compound, space group, method, remark, ΔE_mix vs. Cmmm WAlO4 and Cmmm MoAlO4 [meV atom⁻¹]
Mo2WAl3O12, C2/m, CHGNet 0.3.0 (machine-learned potential), "doubtful: the cells may differ in a second way, such as a distortion that only some of them made, so their differences needn't come from the stated change", -14.46
MoW2Al3O12, C2/m, CHGNet 0.3.0 (machine-learned potential), doubtful: the cell and its end members may not have kept one structure, -14.06